tetragonal MnNiZn (space group No. 99) by PBE -> total magnetic moment per atom 0.0 μ_B/atom
orthorhombic KLi2F3 (space group No. 71) by r²SCAN -> E_form -3.1 eV per atom